crystal	space group	system	theory	calculated smallest direct gap [eV]
SrCaHf₂O₆	P4/mmm	on the lattice of SrPbHf2O6	PBE0@PBE	6.603
Mg₃Pb₄S₃Se₄	R3m	+2.25% shear strain between [11-20] and [0001]	HSE06	1.383